Cl-terminated (-111) surface of monoclinic HfO₂ with 9.2 Cl atoms per nm², reaction Hf(OCH3)3* + Cl* → Hf vacancy + HfCl(OCH3)3(g) at a top Hf atom (originally bonded to 4 O and 3 Cl), 1.31 nm² cell; rev-vdW-DF2//r2SCAN+rVV10 (remark: not checked against measurements; includes the strain of a crowded layer; may include a rearrangement of the surface); energy change on desorption of the etch product 2.70 eV
gas-phase reaction Te(NEtMe)2 → Te(NHMe)(NEtMe) + C2H4; transition-state theory on r2SCAN-D4//PBE0-D3(BJ) (remark: not checked against measurements); base-10 logarithm of the high-pressure limiting rate constant (in s⁻¹) at 200 °C -13.1; base-10 logarithm of the high-pressure limiting rate constant (in s⁻¹) at 300 °C -8.4; base-10 logarithm of the high-pressure limiting rate constant (in s⁻¹) at 400 °C -5.2